Computed values

According to one-shot HSE06 on r²SCAN+rVV10 orbitals and geometries, a (100)-oriented freestanding β-Ga2O3 (C2/m) film 8 cation layers thick (orientation given in the axes of a 12.2 × 3.0 × 5.8 Å cell, both faces clean) (remark: not checked against measurements) has a surface energy (mean of both faces) of 0.54 J m-2 and an energy relative to the bulk β (C2/m) phase of 74.3 meV per cation.

According to one-shot HSE06 on r²SCAN+rVV10 orbitals and geometries, Pmn21-HfO2 (polar orthorhombic) as a freestanding (110) slab 5 cation layers thick (Miller indices referred to a 3.4 × 5.1 × 3.8 Å cell, under +1.5% biaxial strain, clean surfaces) (remark: this method missed its lab check; the k-mesh can miss a band edge) has an ionization energy from the bulk VBM averaged over both surfaces of 8.12 eV.

At the rev-vdW-DF2 level, C2H6* dissociation to C2H5* + H* on the CoSi2(110) surface exposing both Co and Si (remark: not checked against measurements) shows a ΔE of reaction with adsorbates at infinite separation of 0.07 eV.

At the scalar-relativistic r²SCAN level, an isolated system of one neutral silicon atom and one neutral lead atom (lowest state found, head-on (180° c.m. scattering), c.m. energies) (remark: not checked against measurements) shows a minimum approach distance at an energy of 300 eV of 0.835 Å, a minimum approach distance at an energy of 1000 eV of 0.592 Å and a minimum approach distance at an energy of 3000 eV of 0.4114 Å.

At the B2GP-PLYP-D3(BJ)//ωB97X-D3(BJ) level, the gas-phase dissociation MoCp2Br → MoCp2 + Br (remark: not checked against measurements) shows a bond dissociation energy at 0 K of 3.15 eV.

According to HSE06 on r²SCAN+rVV10 geometries, AlN in the NaCl (B1) structure containing 25% calcium and 12.5% tantalum on the metal sites (stress-free, Al30Ca12Ta6N48 SQS supercell, one configuration) (remark: the same calculation in r2SCAN+rVV10 missed its lab check) has an energy relative to the wurtzite phase of 193.2 meV per formula unit.

According to PBEsol on rescaled r²SCAN geometries, a free-standing 0.62 nm thick (111) film of Cu [Fm-3m] (3 atomic layers, with 9 H atoms/nm² adsorbed in an ordered layer on the top face) (remark: not checked against measurements) has an adsorption energy per H atom relative to ½ H2 (negative = bound, no ZPE) of -0.37 eV.

At the ωB97X-D3(BJ) level, gaseous SnF2Cl2 (name: dichlorodifluorotin) shows a central atom–ligand distance d(Sn–F) of 1.889 Å, a central atom–ligand distance d(Sn–Cl) of 2.261 Å, a θ_Cl-Sn-Cl of 114 degrees, a bond angle ∠(Cl–Sn–F) of 109 degrees and a θ_F-Sn-F of 106 degrees.

According to GGA-PBEsol, TiO2 (anatase, 8 f.u.) with 4 of the Ti sites occupied by Ga and 2 of the O sites vacant (lowest-energy config. found, stress = 0, SG P1, ideal anatase axes, a ≤ b, single domain, const. strain, T = 0 K) (remark: the same calculation in r2SCAN+rVV10 missed its lab check; the anatase cell is probably only metastable; the anatase cell is partly reconstructed) has a b-axis large-signal dielectric constant κ for a ±1 MV/cm field swing of 23.3, a change in b-axis polarization from 0 to 1 MV/cm, for the stiffer sign of the field of 1.97 μC/cm², a charged energy density for a b-axis field of 1 MV/cm with the dielectrically stiffer polarity of 0.98 J/cm³, an electric-field-induced polarisation under 1 MV/cm in the more polarisable sense of the b axis of 1.98 μC/cm² and a volumetric capacitive energy density at 1 MV cm⁻¹ along b, for the field sign giving the larger induced polarization of 0.99 J/cm³.

At the PW6B95-D3(BJ)//ωB97X-D3(BJ) level, an intermediate species in the vapor-phase ligand exchange of WF6 with AlH(CH3)2 producing WHF5 and Al(CH3)2F (total spin 0, having both the existing and the new bonds) (remark: not checked against measurements) shows an enthalpy relative to the separated reactants at 298 K of -96.8 kJ/mol.

According to r²SCAN-D4//PBE0-D3(BJ), the gas-phase reaction MgCl(OSiMe3) → MgCl + OSiMe3 (remark: not checked against measurements) has a reaction enthalpy for bond cleavage at 298 K of 451.7 kJ/mol.

According to r²SCAN+rVV10, the reaction O-H* + MoCl5 → O-MoCl4* + HCl at a full inhibitor layer of butanethiol (bound by BuSH + OH* → C4H9S* + H2O; 5.6 per nm²), less one molecule per cell, on Cu2O(100) surface bearing 5.6 bridging OH groups per nm², representing the native oxide of copper (cell footprint 1.43 nm²) has a length of the reacting H–Cl bond in the transition-state structure of 1.35 Å, a length of the reacting Mo–O bond in the transition-state structure of 1.97 Å, a length of the reacting O–H bond in the transition-state structure of 1.75 Å and a length of the reacting Mo–Cl bond in the transition-state structure of 2.56 Å.

At the r²SCAN-D4//ωB97X-D3(BJ) level, gaseous Ir(NH3)⁺ (triplet, cation of: ammineiridium) (remark: the singlet is spin-contaminated, so the true gap is probably about twice this) shows a ΔE_elec(singlet − triplet) of 0.23 eV.

At the HSE06 on r²SCAN geometries level, an O atom (bonded to 4 Zn; 3.68 Å from the defect) at interstitial H (charge +1; as a hydroxyl; nearest metals Zn at 2.5 Å, In at 2.6 Å, Zn at 2.6 Å, Zn at 2.6 Å and Zn at 2.6 Å) in amorphous In-Zn oxide (In:Zn = 1:3) (remark: such values missed their lab check; a learned potential made the glass) shows a ¹⁷O NMR quadrupolar coupling parameter C_Q of 5.34 MHz.

According to r²SCAN, Ta at the Σ5 symmetric tilt grain boundary on the (210) plane with [001] tilt axis in fcc Ir (replacing the most tightly squeezed iridium atom, one solute atom for every 0.83 nm²) (remark: this method missed its lab check) has a dopant or impurity segregation energy, bulk Ir substitutional site as zero (negative if trapped) of 0.15 eV.

At the rev-vdW-DF2 level, the reaction H2* → 2 H* on Mo/Si-terminated tetragonal MoSi2(110) (remark: not checked against measurements) shows a ΔE of reaction with adsorbates at infinite separation of 0.14 eV.

At the r²SCAN level, a-InGaZnO (In:Ga:Zn = 5:1:6) with one O atom replaced by N (nearest neighbors of the original O atom: Zn (1.97 Å), In (2.05 Å), In (2.12 Å), Zn (2.33 Å)) (remark: a learned potential made the glass; not checked against measurements, and a related check on crystals missed; a single hole may be bound too weakly; one site in one model) shows an effective correlation energy U_eff of 0.06 eV.

According to r²SCAN+rVV10, the reaction O-H* + Ru(acac)2(CO)2 → O-Ru(acac)(CO)2* + Hacac (Ru(acac)2(CO)2 = bis(acetylacetonato)dicarbonylruthenium) on amorphous WO3 with 4.1 OH per nm² (a model of tungsten's native oxide) (1.46 nm² cell) (remark: one patch of a glass that a learned potential made) has a Ru-O distance of the bond formed in the reaction, in the product geometry of 2.06 Å.

According to r²SCAN-D4/SMD//B3LYP-D4, the reaction of the H2F3⁻ anion with Si(OSiH3)F2–OSiH3 (model compound for SiO2) that cleaves the Si–O linkage in water (extra explicit waters: 3, etchant: 1 M, mechanism: associative) (remark: this method missed its lab check) has a ΔG(TS4) vs. separated reactants (Si–O cleavage, 25 °C) of 3.5 kJ/mol and a G_rel of the product complex (25 °C, reference: infinitely separated reactants) of -12.0 kJ/mol.

According to GGA-PBEsol, the La-Ir compound La7Ir3 [P63mc] (r2SCAN lattice parameters and atomic positions) has a ρ₀λ product along a (constant mean free path approximation) of 34.0 ×10⁻¹⁶ Ω m², a ρλ along the c axis at constant λ of 20.5 ×10⁻¹⁶ Ω m² and a resistivity-mean free path product ρλ in the constant-λ approximation (from the orientationally averaged conductivity) of 27.9 ×10⁻¹⁶ Ω m².

At the r²SCAN+rVV10 level, a Si atom (in C3H9Si; bonded to 3 C, and to O of the surface) of the adsorbed product of the step O-H* + SiMe3(NMe2) → O-SiMe3* + HNMe2 on hydroxylated (111) surface of bixbyite-type Y2O3 with a bridging OH coverage of 3.1 nm⁻² (θ = 0.52 nm⁻²) (remark: the product may have lower forms) shows a smallest bonded Si–C distance of 1.87 Å, a largest bonded Si–C distance of 1.89 Å, an adsorbate–surface Si–O bond length of 1.63 Å and a vertical distance above the highest heavy atom of the adsorbate-free surface of 1.5 Å.

According to r²SCAN, Al2O3 (aluminum(III) oxide) [R-3c] (corundum prototype, stretched to equal strain along both in-plane axes of (0001), perpendicular strain optimized) has a length of the most stretched Al–O bond at 10% biaxial strain of 1.987 Å, a length of the most stretched Al–O bond at 12% biaxial strain of 2.020 Å and a length of the most stretched Al–O bond at 14% biaxial strain of 2.056 Å.

According to r²SCAN, an N dangling bond (backed by two Si) near the interface of Si3N4 on the polar faces of GaN (3.3 Å into the amorphous Si3N4 from interface 2, the N face, (000-1), of GaN against Si3N4, total charge 0, reaction: N-H → bare N + H on a nearby anion) (remark: one path at one site in one model; the reactants have a lower arrangement; not checked against measurements) has a forward energy barrier of 1.71 eV and an energy difference between final and initial states, E_f − E_i of 1.27 eV.

According to r²SCAN, a hole-induced peroxide defect in amorphous InGaZnO4 (self-trapped holes, net charge +2) (charge +2, as a peroxide ion, with O bonded to Ga at 2.02 Å, In at 2.15 Å, In at 2.36 Å, and O bonded to In at 2.22 Å, In at 2.25 Å) (remark: a learned potential made the glass) has an O–O bond distance of 1.504 Å, a highest local vibrational mode frequency of the defect (harmonic, frozen host) of 839 1/cm and a mean Bader charge on those oxygen atoms of -0.71 e.